Calculations on perovskite KNiF3 (space group #221) (+1.5% biaxial strain parallel to (001)) with WC yield a magnetic moment of 0.00 μ_B/atom. Calculations on ZrAgSi2 (space group P4/nmm) with OFR2 yield a density of states N(E) averaged over approximately E_F ± 0.2 eV of 0.436 states/eV per atom. Calculations on Ta4Au (space group #69) with MACE-MPA-0 (machine-learned potential) yield a bulk modulus of 199 GPa. With LAK, we obtain for Al6PSb5 (space group Pmmm) (at 4.5 GPa) a density of states N(E) averaged over approximately E_F ± 0.4 eV of 0.409 states/eV per atom. Calculations on Co2FeNi6 (space group #12) with HSE06 yield a volume per atom of 11.3 Å³/atom. Calculations on V2CrMo (space group #123) with HSE06 (remark: without LO-TO splitting) yield a top zone-centre optical mode of 338 cm^-1. With HSE06+D3(BJ), we obtain for C5H4P2O3Te2 (space group #2) a volume per atom of 15.0 Å³/atom. With r2SCAN, we obtain for Hf2Si3Ge (space group #38) a density of states N(E) averaged over approximately E_F ± 0.2 eV of 0.240 states/eV per atom. Calculations on InAl2GaP3As (space group Pm) with r2SCAN+D3(BJ) (remark: doubtful: it includes the strain energy of another functional's geometry) yield a ΔE_f of -0.54 eV/atom. Calculations on SrCuBi (space group #129) with LDA yield a volume per atom of 25.4 Å³/atom. Calculations on BaIrRhO6 (space group #162) with PBEsol yield a ΔE_f of -1.34 eV/atom. With PBEsol, we obtain for PuF3 (space group #194) (+1.6% strain applied along the [11-20] axis) a magnetic moment of 1.25 μ_B/atom.